Calculated properties

defect-free bcc Mo (pulled normal to (332) at 0 K with the lateral lattice held and no shear, in its smallest cell, which allows no slip) was studied in PBEsol (remark: not checked against measurements), where its ideal tensile strength (the highest normal stress) equals 46.5 GPa.